DFT results

Formula & Case & Method & Remark & Result \\
\hline
amorphous ternary oxide containing indium and zinc in a mole ratio of 1 to 3 & Zn atom (bonded to 4 O; 3.91 Å from the defect) at interstitial H (charge -1; as H on metal; nearest metals Zn at 1.6 Å, Zn at 1.7 Å, Zn at 2.0 Å, Zn at 2.6 Å and Zn at 3.4 Å) & LAK on r2SCAN geometries & such values missed their lab check; a learned potential made the glass; usually not the lowest form at this charge & electric quadrupole interaction constant C_Q(⁶⁷Zn) 15.1 MHz \\
amorphous ternary oxide containing indium and zinc in a mole ratio of 2 to 1 & Zn atom (bonded to 4 O; 2.79 Å from the defect) at interstitial H (charge -1; as H on metal; nearest metals In at 1.9 Å, In at 2.0 Å, Zn at 2.5 Å, Zn at 2.8 Å and In at 3.0 Å) & r2SCAN meta-GGA & such values missed their lab check; a learned potential made the glass; usually not the lowest form at this charge & electric quadrupole interaction constant C_Q(⁶⁷Zn) -21.4 MHz; quadrupolar asymmetry parameter η$_Q$ 0.45 \\
amorphous In-Ga-Zn oxide (In:Ga:Zn = 1:3:2) & Zn atom (bonded to 5 O at 1.94 to 2.35 Å), defect-free, quenched sample 6 & LAK on r2SCAN geometries & such values missed their lab check; a learned potential made the glass & electric quadrupole interaction constant C_Q(⁶⁷Zn) -9.2 MHz \\
amorphous In-Ga-Zn oxide (In:Ga:Zn = 1:1:4) & Zn atom (bonded to 5 O; to 4 O without the defect; 2.46 Å from the defect) at interstitial H (charge -1; as a hydroxyl; nearest metals Zn at 2.5 Å, Zn at 2.5 Å, In at 2.7 Å, Zn at 2.7 Å and Zn at 2.8 Å) & r2SCAN meta-GGA & such values missed their lab check; a learned potential made the glass; metals trap two of the electrons, and in HSE06 such forms are almost never as stable as charge +1; includes a lasting rearrangement of the glass & electric quadrupole interaction constant C_Q(⁶⁷Zn) 5.4 MHz; quadrupolar asymmetry parameter η$_Q$ 0.41 \\
amorphous mixed oxide of indium, gallium and zinc in the atomic proportions 1:3:6 & Zn atom (bonded to 3 O and 1 H; to 5 O without the defect; 1.67 Å from the defect) at an O vacancy holding one H (charge -1; as H on metal; the missing O was bonded to 1 Ga and 3 Zn; nearest metals Zn at 1.7 Å, Ga at 1.8 Å, Zn at 2.1 Å, Zn at 2.1 Å and Ga at 3.4 Å) & LAK on r2SCAN geometries & such values missed their lab check; a learned potential made the glass; it may ionize in a larger cell; metals trap two of the electrons, and in HSE06 such forms are almost never as stable as charge +1 & electric quadrupole interaction constant C_Q(⁶⁷Zn) 17.1 MHz \\
amorphous ternary oxide containing indium and zinc in a mole ratio of 1 to 5 & Zn atom (bonded to 4 O; 3.85 Å from the defect) (the higher in coupling of 2 such) at two interstitial H from a split H2 (charge 0; as one H on metal and a hydroxyl; the metals nearest to either H are Zn at 1.6 Å, Zn at 2.4 Å, Zn at 2.5 Å, In at 2.6 Å and In at 2.7 Å) & HSE06 on r2SCAN geometries & such values missed their lab check; a learned potential made the glass; includes a lasting rearrangement of the glass & electric quadrupole interaction constant C_Q(⁶⁷Zn) 41.4 MHz \\
amorphous ternary oxide containing gallium and zinc in a mole ratio of 1 to 1 & Zn atom (bonded to 4 O; 2.87 Å from the defect) at an O vacancy holding two H (charge 0; as two H on metals; the missing O was bonded to 2 Ga and 1 Zn; nearest metals Ga at 1.8 Å, Ga at 1.9 Å, Zn at 2.4 Å, Zn at 2.6 Å and Ga at 3.4 Å) & LAK on r2SCAN geometries & such values missed their lab check; a learned potential made the glass; includes a lasting rearrangement of the glass; the sign means little, as η is near 1 & electric quadrupole interaction constant C_Q(⁶⁷Zn) 37.1 MHz \\
amorphous In-Zn oxide (In:Zn = 1:2) & Zn atom (bonded to 4 O at 1.92 to 2.08 Å) (the higher in coupling of 2 such), defect-free, quenched sample 3 & LAK on r2SCAN geometries & such values missed their lab check; a learned potential made the glass & electric quadrupole interaction constant C_Q(⁶⁷Zn) 44.3 MHz \\
amorphous Ga-Zn oxide (Ga:Zn = 2:1) & Zn atom (bonded to 4 O; 2.21 Å from the defect) at interstitial H (charge -1; as a hydroxyl; nearest metals Zn at 2.2 Å, Zn at 2.5 Å, Ga at 2.5 Å, Ga at 2.7 Å and Ga at 2.7 Å) & HSE06 on r2SCAN geometries & such values missed their lab check; a learned potential made the glass; the structure isn't a minimum in HSE06; metals trap two of the electrons; includes a lasting rearrangement of the glass & electric quadrupole interaction constant C_Q(⁶⁷Zn) 25.6 MHz \\
amorphous mixed oxide of indium, gallium and zinc in the atomic proportions 2:1:3 & Zn atom (bonded to 4 O at 1.90 to 2.06 Å) (the lower in coupling of 2 such), defect-free, melt-quenched sample 5 & LAK on r2SCAN geometries & such values missed their lab check; a learned potential made the glass & electric quadrupole interaction constant C_Q(⁶⁷Zn) 18.8 MHz \\
amorphous In-Ga-Zn oxide (In:Ga:Zn = 1:1:2) & Zn atom (bonded to 4 O at 1.88 to 2.07 Å), defect-free, quenched sample 7 & r2SCAN with semicore states & such values missed their lab check; a learned potential made the glass & electric quadrupole interaction constant C_Q(⁶⁷Zn) 22.1 MHz \\
amorphous ternary oxide containing indium and zinc in a mole ratio of 1 to 1 & Zn atom (bonded to 5 O at 1.90 to 2.34 Å), defect-free, melt-quenched sample 5 & r2SCAN with semicore states & such values missed their lab check; a learned potential made the glass & electric quadrupole interaction constant C_Q(⁶⁷Zn) 22.9 MHz \\
amorphous In-Ga-Zn oxide (In:Ga:Zn = 1:4:1) & Zn atom (bonded to 4 O; 2.84 Å from the defect) at interstitial H (charge -1; as H on metal; nearest metals In at 1.7 Å, Ga at 2.6 Å, In at 2.7 Å, Ga at 2.8 Å and Zn at 2.8 Å) & HSE06 on r2SCAN geometries & such values missed their lab check; a learned potential made the glass; usually not the lowest form at this charge & electric quadrupole interaction constant C_Q(⁶⁷Zn) 14.9 MHz \\
amorphous ternary oxide containing gallium and zinc in a mole ratio of 1 to 2 & Zn atom (bonded to 4 O; 3.46 Å from the defect) at an O vacancy (charge 0; the missing O was bonded to 1 Ga and 2 Zn; nearest metals Zn at 1.3 Å, Ga at 1.6 Å, Zn at 2.2 Å, Zn at 3.4 Å and Ga at 3.4 Å) & r2SCAN meta-GGA & such values missed their lab check; a learned potential made the glass & electric quadrupole interaction constant C_Q(⁶⁷Zn) 23.1 MHz; quadrupolar asymmetry parameter η$_Q$ 0.65 \\
amorphous In-Ga-Zn oxide (In:Ga:Zn = 2:3:1) & Zn atom (bonded to 5 O; 3.33 Å from the defect) at an O vacancy holding one H (charge -1; as H on metal; the missing O was bonded to 1 In, 2 Ga and 1 Zn; nearest metals In at 1.6 Å, Ga at 2.0 Å, Ga at 2.1 Å, Zn at 2.7 Å and Ga at 3.5 Å) & HSE06 on r2SCAN geometries & such values missed their lab check; a learned potential made the glass; it may ionize in a larger cell; metals trap two of the electrons, and in HSE06 such forms are almost never as stable as charge +1 & electric quadrupole interaction constant C_Q(⁶⁷Zn) 17.3 MHz \\
amorphous Ga-Zn oxide (Ga:Zn = 1:5) & Zn atom (bonded to 4 O; 2.58 Å from the defect) at interstitial H (charge -1; as a hydroxyl; nearest metals Zn at 2.3 Å, Zn at 2.3 Å, Ga at 2.4 Å, Zn at 2.4 Å and Zn at 2.6 Å) & HSE06 on r2SCAN geometries & such values missed their lab check; a learned potential made the glass; it may ionize in a larger cell; metals trap two of the electrons, and in HSE06 such forms are almost never as stable as charge +1 & electric quadrupole interaction constant C_Q(⁶⁷Zn) 27.0 MHz \\